Relaxed structures from a DFT study of these cases:
- W on Ga's site with added H near the interface of amorphous HfO2 on amorphous InGaZnO4
- W on Ga's site near the interface of amorphous HfO2 on amorphous InGaZnO4

They can include metastable forms and reference structures, such as a clean host or a free molecule. Learned potentials proposed many of the starting structures, and made any amorphous part.

A periodic cell (Ga19HHf40In20O160WZn20, charge +2), relaxed in r2SCAN:
261
Lattice="11 0 0 0 11 0 0 0 26.3517" pbc="T T T"
O 7.886 1.027 0.03
O 6.072 8.396 0.07
In 1.731 9.331 0.214
O 4.384 5.714 0.435
O 5.197 0.082 0.455
Ga 0.887 4.352 0.716
O 3.444 8.278 0.667
In 9.521 2.173 0.875
O 10.399 5.617 0.884
Zn 5.248 2.02 0.978
O 0.22 7.987 1.107
O 7.642 9.768 1.517
Zn 7.01 7.521 1.566
O 7.203 5.443 1.671
In 4.855 9.57 1.813
In 9.715 9.582 1.847
O 0.765 10.309 1.842
In 1.909 1.052 1.908
Zn 7.277 0.587 2.046
O 0.802 2.861 1.99
O 1.858 5.38 1.987
O 3.691 2.159 2.194
Ga 9.012 5.522 2.23
In 3.648 6.613 2.201
O 6.656 2.424 2.323
O 8.81 7.467 2.3
Ga 0.661 6.785 2.456
O 9.27 0.865 2.627
O 9.252 3.673 2.626
Zn 6.19 4.208 2.82
O 5.386 7.75 2.756
O 3.227 10.453 2.826
Zn 2.958 3.782 2.87
O 1.998 7.829 3.137
O 4.536 4.881 3.447
O 5.874 10.86 3.394
O 10.482 5.944 3.641
Ga 1.641 9.622 3.56
Zn 4.261 0.944 3.701
Zn 8.167 2.451 3.803
In 0.129 3.863 3.777
O 10.361 9.303 3.921
O 1.256 0.621 4.088
O 7.71 5.975 4.515
In 9.156 7.612 4.505
In 10.225 0.39 4.57
O 2.022 3.994 4.582
In 5.84 7.149 4.701
Ga 6.87 10.366 4.827
O 3.73 6.823 4.937
O 6.825 3.232 5.032
O 7.314 8.636 4.997
O 8.207 0.661 5.208
O 10.225 2.634 5.17
O 3.777 1.724 5.394
O 2.12 9.444 5.428
In 3.685 4.798 5.515
Ga 7.307 4.785 5.858
Zn 5.477 2.151 6.034
In 2.069 0.614 6.07
Ga 3.052 8.014 6.107
O 6.021 0.083 6.326
O 5.679 5.567 6.304
O 9.947 7.535 6.476
O 0.009 10.731 6.481
O 4.79 8.468 6.736
Zn 0.448 8.799 6.704
Ga 10.675 3.055 6.902
Ga 7.784 0.988 7.044
O 0.122 4.764 7.392
O 8.382 4.878 7.366
O 1.862 7.448 7.379
Ga 9.802 6.081 7.536
Ga 4.923 10.145 7.462
O 1.037 1.922 7.572
O 3.312 4.508 7.553
O 6.497 2.24 7.698
O 9.237 2.167 7.742
Zn 5.643 6.959 7.664
O 3.199 10.743 7.734
Zn 1.774 5.632 8.046
O 8.506 10.611 8.041
In 10.459 0.39 8.399
O 7.273 7.221 8.65
O 0.689 9.53 8.843
In 7.865 3.459 8.896
Zn 2.101 2.32 9.074
In 7.616 9.162 9.14
O 5.789 10.368 9.056
Ga 4.301 4.544 9.159
O 4.579 6.46 9.22
O 10.328 6.622 9.302
Ga 2.45 10.043 9.288
Zn 5.532 1.406 9.359
O 3.967 2.732 9.53
Ga 10.905 8.297 9.945
O 6.142 4.47 9.956
O 2.383 5.52 10.076
O 3.634 8.953 10.202
O 2.166 0.524 10.277
O 7.2 1.984 10.258
O 10.117 0.869 10.367
In 6.376 6.557 10.512
Ga 3.289 7.132 10.51
O 9.327 8.998 10.536
O 9.116 3.928 10.563
Ga 9.7 5.653 10.76
O 1.358 2.818 10.853
O 6.595 8.736 11.011
Ga 5.076 9.891 11.135
O 5.045 0.749 11.186
O 1.306 7.909 11.167
In 8.326 0.664 11.307
Zn 0.683 0.87 11.492
In 3.405 1.92 11.545
Ga 1.713 4.465 11.535
O 8.223 6.369 11.585
Zn 6.671 3.281 11.681
O 0.054 5.236 11.943
O 4.595 6.78 11.878
O 3.445 3.998 12.144
In 8.378 8.414 12.348
In 9.784 3.221 12.473
O 0.33 9.982 12.663
H 2.728 9.058 12.843
O 7.83 2.097 12.899
Ga 4.471 5.27 12.9
O 8.241 10.441 12.934
W 1.049 8.386 13.025
O 4.958 9.846 12.993
O 10.704 1.518 13.117
O 6.155 4.48 13.12
O 2.566 1.044 13.236
O 10.473 7.437 13.329
O 2.04 6.657 13.46
O 1.12 3.782 13.649
Zn 7.748 5.718 13.711
Zn 5.674 8.356 13.832
O 7.329 7.562 13.859
Zn 9.99 10.826 13.906
O 9.386 4.581 13.977
Zn 3.435 10.402 13.994
Hf 0.307 5.553 14.181
Hf 1.35 1.98 14.537
Hf 7.192 1.006 14.647
O 4.271 5.525 14.741
O 1.525 8.651 14.847
O 5.454 2.207 15.131
O 0.409 0.227 15.445
Hf 5.626 4.192 15.447
Hf 3.01 7.111 15.361
O 8.682 10.883 15.405
O 4.672 8.227 15.467
O 7.319 5.13 15.628
O 8.208 2.374 15.728
O 5.895 10.796 15.751
O 2.733 2.528 15.912
O 10.884 2.731 15.887
O 1.677 5.594 15.858
O 10.22 5.956 15.885
O 3.056 10.723 15.884
Hf 9.146 4.241 16.199
Hf 4.385 1.112 16.601
Hf 9.77 1.136 16.553
Hf 1.165 9.746 16.741
O 7.504 7.793 16.923
Hf 5.964 9.093 17
O 2.351 7.84 17.167
O 10.73 8.213 17.152
O 5.347 4.361 17.363
Hf 0.563 6.383 17.47
Hf 1.71 3.316 17.551
O 10.851 4.302 17.657
O 10.291 10.58 17.771
O 5.819 1.527 18.011
O 8.283 4.608 17.962
O 5.118 7.519 18.051
Hf 6.743 6.096 18.166
Hf 8.953 8.661 18.153
O 9.226 1.929 18.319
O 3.406 2.254 18.305
O 7.457 10.057 18.285
O 4.795 10.126 18.399
O 2.083 10.306 18.352
O 2.083 5.12 18.573
O 0.916 1.961 18.724
Hf 3.479 8.525 19.031
Hf 5.184 3.236 19.167
Hf 9.8 3.715 19.314
O 10.563 6.141 19.318
O 8.107 7.147 19.271
Hf 6.267 0.293 19.691
Hf 9.834 0.397 19.666
Hf 2.547 0.824 19.738
O 5.815 5.292 19.731
O 1.627 7.77 19.696
O 9.966 9.101 19.909
O 6.805 2.494 20.173
O 4.541 1.278 20.384
Hf 1.366 5.767 20.392
O 8.617 4.72 20.539
O 2.982 9.926 20.603
O 8.125 0.066 20.674
O 0.582 0.175 20.681
O 0.375 4.054 20.734
O 4.225 7.616 20.674
O 9.716 2.154 20.781
O 4.134 3.837 20.797
Hf 9.242 6.605 20.964
Hf 0.769 9.107 21.073
O 2.263 2.035 21.388
O 5.98 9.952 21.405
Hf 4.658 5.733 21.593
Hf 7.478 3.55 21.758
O 0.138 7.039 21.751
O 7.927 7.828 21.848
Hf 0.384 2.267 21.91
O 2.528 5.93 21.995
Hf 4.111 2.344 22.334
O 6.503 5.228 22.289
Hf 4.181 9.223 22.259
Hf 7.899 9.784 22.319
O 10.087 9.574 22.524
O 2.084 8.683 22.598
O 4.011 0.222 22.832
O 6.14 2.412 22.88
O 8.944 5.64 22.867
O 5.094 7.401 23.092
O 4.151 4.299 23.213
O 8.687 2.925 23.256
O 0.614 0.831 23.458
O 0.402 3.421 23.542
Hf 1.527 6.965 23.473
Hf 7.239 6.748 23.57
O 8.513 0.144 23.927
O 7.271 8.793 24.061
O 3.262 2.124 24.296
Hf 9.687 4.419 24.366
Hf 10.379 10.435 24.354
O 3.95 9.265 24.509
O 6.116 0.304 24.551
Hf 7.302 1.989 24.579
O 0.08 6.028 24.596
O 2.945 6.337 24.706
Hf 4.121 0.241 24.861
O 5.888 5.839 24.879
O 0.606 8.633 24.866
Hf 1.206 2.06 25.022
Hf 4.011 4.346 25.181
O 8.477 6.353 25.267
Hf 4.571 7.417 25.323
O 8.253 3.585 25.64
O 5.581 3.06 25.714
Hf 7.263 10.018 25.764
O 10.781 0.802 25.91
O 10.752 3.345 25.936
Hf 10.15 7.288 25.864
O 9.293 9.262 25.871
O 2.269 3.691 26.011
O 2.381 0.4 26.11
Zn 6.877 4.846 26.223

A periodic cell (Ga19HHf40In20O160WZn20, charge +2), relaxed in r2SCAN:
261
Lattice="11 0 0 0 11 0 0 0 26.3517" pbc="T T T"
O 7.866 1.046 0.056
O 6.048 8.408 0.103
In 1.723 9.327 0.23
O 4.379 5.712 0.44
O 5.184 0.092 0.461
Ga 0.879 4.351 0.719
O 3.434 8.277 0.668
In 9.521 2.179 0.876
O 10.389 5.615 0.893
Zn 5.232 2.028 0.983
O 0.212 7.979 1.121
O 7.63 9.78 1.536
Zn 6.986 7.516 1.583
O 7.188 5.446 1.674
In 4.846 9.572 1.816
In 1.893 1.056 1.899
In 9.701 9.575 1.854
O 0.75 10.309 1.851
O 0.773 2.857 1.988
O 1.845 5.374 2.002
Zn 7.263 0.601 2.059
O 3.67 2.168 2.198
Ga 8.998 5.524 2.231
In 3.634 6.615 2.194
O 6.619 2.433 2.346
O 8.789 7.466 2.308
Ga 0.651 6.785 2.474
O 9.253 0.882 2.638
O 9.234 3.68 2.63
Zn 6.166 4.224 2.823
O 5.361 7.751 2.776
O 3.214 10.457 2.827
Zn 2.952 3.788 2.894
O 1.991 7.832 3.144
O 5.856 10.865 3.402
O 4.52 4.898 3.471
Ga 1.633 9.626 3.563
Zn 4.245 0.952 3.701
O 10.464 5.947 3.651
Zn 8.146 2.463 3.803
In 0.113 3.865 3.775
O 10.331 9.306 3.929
O 1.241 0.623 4.089
O 7.674 5.98 4.525
In 9.122 7.616 4.507
In 10.206 0.398 4.566
O 2.003 3.988 4.6
In 5.801 7.147 4.72
Ga 6.847 10.367 4.836
O 3.692 6.819 4.977
O 7.28 8.634 5.014
O 6.816 3.23 5.051
O 8.187 0.659 5.215
O 10.216 2.643 5.177
O 3.76 1.73 5.399
O 2.087 9.443 5.438
In 3.653 4.799 5.55
Ga 7.28 4.79 5.869
Zn 5.46 2.155 6.037
In 2.043 0.625 6.068
Ga 3.017 8.019 6.136
O 5.999 0.085 6.339
O 5.649 5.562 6.328
O 9.923 7.544 6.475
O 10.981 10.751 6.481
Zn 0.411 8.816 6.7
O 4.758 8.468 6.761
Ga 10.668 3.071 6.905
Ga 7.769 1.001 7.042
O 0.103 4.778 7.416
O 8.361 4.892 7.371
O 1.83 7.473 7.422
Ga 9.78 6.093 7.537
Ga 4.889 10.152 7.465
O 1.025 1.934 7.581
O 3.279 4.535 7.598
O 6.484 2.249 7.702
O 9.223 2.181 7.737
Zn 5.595 6.952 7.689
O 3.165 10.745 7.728
Zn 1.746 5.655 8.092
O 8.476 10.632 8.062
In 10.434 0.414 8.399
O 7.246 7.232 8.649
O 0.633 9.557 8.844
In 7.854 3.469 8.895
Zn 2.106 2.324 9.073
In 7.589 9.17 9.144
O 5.748 10.372 9.069
Ga 4.261 4.551 9.216
O 4.569 6.463 9.28
O 10.283 6.65 9.302
Ga 2.403 10.029 9.27
Zn 5.543 1.425 9.363
O 3.97 2.718 9.525
Ga 10.851 8.324 9.95
O 6.129 4.469 9.986
O 2.389 5.508 10.143
O 3.603 8.941 10.161
O 2.184 0.507 10.285
O 7.217 1.983 10.255
O 10.107 0.913 10.368
In 6.39 6.553 10.514
O 9.074 3.958 10.569
Ga 3.257 7.144 10.553
O 9.284 9.049 10.561
Ga 9.693 5.67 10.766
O 1.389 2.808 10.864
O 6.567 8.745 11.02
O 1.251 7.908 11.134
Ga 5.041 9.915 11.059
O 5.101 0.766 11.211
In 8.324 0.654 11.31
Zn 0.683 0.9 11.467
In 3.426 1.889 11.543
Ga 1.718 4.435 11.618
O 8.232 6.412 11.601
Zn 6.695 3.285 11.684
O 0.023 5.203 11.943
O 4.606 6.795 11.946
O 3.505 3.969 12.114
In 8.341 8.453 12.384
In 9.774 3.234 12.466
O 0.366 10.03 12.628
H 2.765 8.68 12.695
O 7.868 2.111 12.897
Ga 4.497 5.228 12.907
O 4.79 9.744 12.886
W 1.07 8.431 13.002
O 8.262 10.478 12.981
O 10.758 1.563 13.123
O 6.2 4.497 13.133
O 2.65 1.031 13.275
O 10.525 7.423 13.342
O 1.998 6.605 13.51
Zn 5.488 8.136 13.523
O 1.199 3.823 13.595
Zn 7.778 5.755 13.725
O 7.238 7.576 13.847
Zn 10.073 10.865 13.914
O 9.385 4.582 13.996
Zn 3.591 10.468 14.111
Hf 0.291 5.561 14.188
Hf 1.42 2.029 14.509
Hf 7.303 1.02 14.672
O 4.277 5.51 14.741
O 1.649 8.765 14.771
O 5.561 2.25 15.105
Hf 2.975 7.061 15.337
O 4.615 8.23 15.287
O 0.537 0.272 15.443
Hf 5.678 4.228 15.444
O 8.819 10.922 15.433
O 8.309 2.405 15.738
O 7.34 5.215 15.667
O 5.971 10.824 15.72
O 2.819 2.592 15.867
O 0 2.785 15.888
O 1.666 5.552 15.898
O 10.219 6.007 15.892
O 3.217 10.75 15.966
Hf 9.162 4.278 16.229
Hf 4.449 1.242 16.575
Hf 9.909 1.175 16.585
Hf 5.792 9.022 16.782
Hf 1.221 9.774 16.76
O 7.465 8.038 16.944
O 2.328 7.862 17.123
O 10.744 8.265 17.151
O 5.365 4.303 17.353
Hf 1.743 3.392 17.5
Hf 0.559 6.423 17.489
O 10.851 4.342 17.654
O 10.484 10.642 17.803
O 5.02 7.399 17.872
O 5.818 1.482 18.031
O 8.278 4.646 17.972
Hf 6.723 6.121 18.178
Hf 8.99 8.757 18.166
O 9.286 1.995 18.308
O 3.439 2.299 18.273
O 2.237 10.313 18.326
O 5.058 9.938 18.48
O 7.932 10.424 18.542
O 2.083 5.168 18.579
O 0.991 2.027 18.675
Hf 3.504 8.51 19.03
Hf 5.193 3.223 19.173
O 8.089 7.2 19.227
Hf 9.818 3.776 19.33
O 10.556 6.146 19.322
Hf 9.657 0.417 19.662
Hf 2.527 0.866 19.709
O 5.814 5.308 19.713
O 1.622 7.795 19.678
Hf 6.294 0.269 19.756
O 9.955 9.03 19.96
O 6.818 2.499 20.165
O 4.533 1.282 20.368
Hf 1.363 5.789 20.406
O 8.605 4.77 20.542
O 0.512 0.191 20.614
O 4.239 7.604 20.646
O 2.977 9.938 20.6
O 0.392 4.06 20.74
O 9.679 2.202 20.77
O 4.144 3.837 20.799
O 8.087 0.183 20.921
Hf 9.234 6.666 20.947
Hf 0.76 9.145 21.063
O 2.25 2.024 21.394
O 5.967 9.928 21.424
Hf 4.658 5.728 21.607
Hf 7.508 3.535 21.75
O 0.139 7.042 21.753
Hf 0.362 2.249 21.894
O 7.897 7.834 21.861
O 2.535 5.95 22
Hf 4.107 2.343 22.334
O 6.504 5.208 22.287
Hf 4.164 9.233 22.256
Hf 7.883 9.784 22.395
O 2.068 8.7 22.597
O 10.069 9.566 22.559
O 4.012 0.228 22.834
O 6.141 2.418 22.877
O 8.95 5.651 22.865
O 5.077 7.392 23.083
O 4.14 4.299 23.216
O 8.692 2.909 23.267
O 0.6 0.823 23.453
O 0.395 3.409 23.53
Hf 1.52 6.981 23.476
Hf 7.239 6.729 23.567
O 8.506 0.119 24.006
O 7.246 8.765 24.112
O 3.254 2.123 24.297
Hf 9.685 4.422 24.359
Hf 10.386 10.427 24.377
O 3.947 9.268 24.504
O 6.111 0.302 24.556
Hf 7.292 1.994 24.587
O 0.081 6.028 24.602
O 2.94 6.348 24.712
Hf 4.114 0.243 24.866
O 5.88 5.843 24.881
O 0.604 8.631 24.881
Hf 1.197 2.068 25.009
Hf 4.002 4.353 25.185
O 8.476 6.34 25.271
Hf 4.572 7.425 25.317
O 8.246 3.591 25.637
O 5.571 3.063 25.716
Hf 7.261 10.025 25.788
O 10.781 0.813 25.919
O 10.747 3.355 25.929
Hf 10.145 7.279 25.874
O 9.292 9.255 25.903
O 2.263 3.691 26.015
O 2.373 0.393 26.111
Zn 6.873 4.849 26.223

A periodic cell (Ga19HHf40In20O160WZn20, charge +2), relaxed in r2SCAN:
261
Lattice="11 0 0 0 11 0 0 0 26.3517" pbc="T T T"
O 7.925 1.018 0.046
O 6.097 8.387 0.075
In 1.769 9.309 0.217
O 4.414 5.702 0.443
O 5.232 0.071 0.457
Ga 0.895 4.351 0.711
O 3.473 8.257 0.679
O 10.392 5.585 0.841
In 9.56 2.158 0.889
Zn 5.273 2.01 0.995
O 0.258 7.95 1.112
O 7.66 9.751 1.521
Zn 7.031 7.511 1.572
O 7.218 5.431 1.685
In 4.876 9.556 1.81
In 9.733 9.566 1.841
O 0.783 10.284 1.829
In 1.915 1.037 1.887
Zn 7.308 0.578 2.038
O 0.812 2.853 1.977
O 1.87 5.379 1.976
O 3.696 2.139 2.171
Ga 9.036 5.505 2.202
In 3.679 6.588 2.221
O 6.68 2.402 2.342
O 8.835 7.45 2.285
Ga 0.695 6.781 2.479
O 9.306 0.827 2.611
O 9.264 3.655 2.618
Zn 2.95 3.758 2.837
O 5.413 7.737 2.76
O 3.237 10.443 2.812
Zn 6.236 4.188 2.857
O 2.027 7.821 3.155
O 4.545 4.822 3.416
O 5.877 10.848 3.354
Ga 1.65 9.618 3.542
O 10.493 5.926 3.623
Zn 4.272 0.935 3.683
Zn 8.189 2.44 3.825
In 0.132 3.844 3.769
O 10.386 9.276 3.909
O 1.257 0.622 4.061
O 7.721 5.975 4.545
In 9.174 7.594 4.498
In 10.229 0.365 4.551
O 2.021 3.984 4.553
In 5.867 7.157 4.71
Ga 6.885 10.364 4.778
O 3.76 6.768 4.872
O 6.824 3.253 5.02
O 7.345 8.643 4.975
O 10.205 2.614 5.146
O 8.206 0.67 5.172
O 3.772 1.753 5.355
O 2.128 9.44 5.401
In 3.718 4.741 5.464
Ga 7.314 4.783 5.888
In 2.066 0.627 6.033
Zn 5.476 2.157 6.01
Ga 3.042 7.971 6.004
O 5.99 0.104 6.231
O 5.677 5.553 6.314
O 0.014 10.706 6.442
O 9.956 7.502 6.472
O 4.781 8.458 6.635
Zn 0.463 8.767 6.671
Ga 10.662 3.022 6.88
Ga 7.747 0.968 7.014
O 0.133 4.728 7.341
O 1.877 7.375 7.277
O 8.378 4.864 7.402
Ga 4.889 10.146 7.353
O 1.029 1.902 7.534
O 3.339 4.375 7.492
Ga 9.823 6.041 7.525
Zn 5.607 6.986 7.634
O 9.222 2.144 7.722
O 6.484 2.229 7.687
O 3.18 10.757 7.683
Zn 1.815 5.562 7.958
O 8.483 10.572 7.958
In 10.431 0.334 8.348
O 7.18 7.274 8.682
O 0.672 9.462 8.774
In 7.878 3.386 8.91
O 5.774 10.386 8.907
Zn 2.116 2.302 9.021
Ga 4.461 4.423 8.997
O 4.543 6.328 9.124
In 7.51 9.223 9.141
Ga 2.424 10.035 9.226
O 10.284 6.548 9.309
Zn 5.465 1.292 9.378
O 3.983 2.702 9.538
O 6.2 4.458 9.893
Ga 10.86 8.247 9.875
O 2.182 5.619 9.968
O 3.596 8.868 10.037
O 2.083 0.515 10.206
O 10.054 0.852 10.285
O 7.085 1.947 10.289
Ga 3.275 7.062 10.352
O 9.267 8.947 10.415
In 6.318 6.558 10.494
O 9.048 3.873 10.67
O 1.355 2.844 10.794
Ga 9.655 5.601 10.786
O 4.8 0.585 11.129
O 6.431 8.806 11.079
O 1.244 7.954 11.161
In 8.3 0.689 11.306
Zn 0.607 0.876 11.405
Ga 1.663 4.53 11.397
Ga 4.82 9.779 11.355
In 3.316 1.954 11.547
O 8.175 6.37 11.569
Zn 6.705 3.327 11.678
O 4.536 6.729 11.754
O 0.05 5.298 11.973
O 3.347 4.068 12.12
In 8.33 8.415 12.234
In 9.712 3.212 12.627
H 3.731 9.383 12.599
O 0.523 10.051 12.638
O 8.494 10.369 12.806
O 7.805 2.086 12.916
Ga 4.422 5.301 12.894
O 10.746 1.522 13.05
W 1.027 8.374 12.99
O 6.118 4.501 13.107
O 2.631 1.162 13.345
O 2.087 6.748 13.399
O 10.478 7.612 13.408
O 5.681 10.672 13.514
Zn 7.657 5.806 13.74
O 1.044 3.796 13.767
O 7.32 7.659 13.816
Zn 10.025 10.845 13.889
O 9.324 4.706 13.969
Zn 5.99 8.881 14.097
Zn 3.774 10.744 14.102
Hf 0.342 5.574 14.202
Hf 6.946 0.963 14.602
Hf 1.278 1.982 14.615
O 4.311 5.593 14.742
O 1.805 8.824 14.677
O 5.261 2.229 15.165
Hf 3.118 7.255 15.332
O 8.522 10.92 15.302
O 0.316 0.227 15.446
Hf 5.64 4.207 15.459
O 4.769 8.399 15.474
O 10.54 2.671 15.681
O 7.282 5.248 15.67
O 7.946 2.463 15.772
O 1.721 5.786 15.789
O 10.241 5.951 15.891
O 3.067 10.861 15.943
O 2.534 2.607 16.065
Hf 9.093 4.226 16.145
O 5.884 10.914 16.086
Hf 9.55 1.136 16.508
Hf 1.228 9.822 16.733
Hf 4.39 1.202 16.752
O 7.538 7.871 16.944
O 2.414 7.963 17.125
O 10.796 8.261 17.108
Hf 5.998 9.165 17.161
O 5.332 4.336 17.365
Hf 0.597 6.411 17.425
O 10.953 4.243 17.574
Hf 1.82 3.369 17.784
O 10.24 10.622 17.754
O 8.333 4.646 17.945
O 5.863 1.573 18.138
Hf 6.803 6.129 18.132
O 5.124 7.539 18.068
Hf 9.022 8.713 18.154
O 9.225 1.968 18.318
O 3.466 2.266 18.432
O 7.505 10.092 18.379
O 2.073 10.384 18.376
O 2.147 5.254 18.579
O 4.814 10.147 18.577
O 0.938 2 18.879
Hf 3.49 8.548 19.067
Hf 5.279 3.291 19.236
Hf 9.854 3.744 19.268
O 10.585 6.134 19.264
O 8.146 7.179 19.261
Hf 9.87 0.451 19.668
O 5.861 5.332 19.706
O 1.629 7.826 19.7
Hf 6.312 0.341 19.798
Hf 2.582 0.828 19.84
O 10.008 9.139 19.912
O 6.863 2.537 20.267
Hf 1.382 5.839 20.403
O 4.588 1.299 20.492
O 8.64 4.734 20.482
O 8.19 0.102 20.739
O 0.592 0.205 20.733
O 0.431 4.097 20.706
O 4.243 7.639 20.696
O 2.975 9.938 20.653
O 9.734 2.223 20.78
O 4.162 3.872 20.814
Hf 9.26 6.593 20.937
Hf 0.775 9.143 21.113
O 2.302 2.065 21.459
O 6.029 9.96 21.469
Hf 4.686 5.752 21.6
O 0.144 7.042 21.743
Hf 7.605 3.593 21.82
Hf 0.406 2.317 21.918
O 7.988 7.814 21.871
O 2.553 5.947 22.002
O 6.526 5.242 22.275
Hf 4.207 9.232 22.298
Hf 7.95 9.778 22.347
Hf 4.17 2.373 22.369
O 2.107 8.683 22.625
O 10.136 9.562 22.552
O 8.939 5.533 22.831
O 4.033 0.23 22.863
O 6.207 2.468 22.923
O 5.12 7.402 23.108
O 4.181 4.324 23.228
O 8.782 2.873 23.308
O 0.622 0.856 23.463
O 0.46 3.455 23.549
Hf 1.557 6.961 23.486
Hf 7.264 6.733 23.573
O 8.548 0.12 23.956
O 7.302 8.779 24.075
O 3.318 2.145 24.333
Hf 9.713 4.425 24.404
Hf 10.42 10.441 24.378
O 3.986 9.264 24.526
O 6.153 0.309 24.557
Hf 7.351 1.984 24.598
O 0.099 6.035 24.587
O 2.965 6.34 24.723
Hf 4.158 0.245 24.884
O 5.922 5.836 24.89
O 0.633 8.632 24.881
Hf 1.239 2.063 25.019
Hf 4.029 4.338 25.195
O 8.523 6.346 25.226
Hf 4.603 7.406 25.335
O 5.606 3.068 25.748
O 8.265 3.595 25.659
Hf 7.288 10.01 25.769
O 10.828 0.794 25.928
O 10.774 3.32 25.929
Hf 10.177 7.29 25.866
O 9.325 9.258 25.89
O 2.282 3.699 26.017
O 2.409 0.386 26.106
Zn 6.849 4.805 26.255
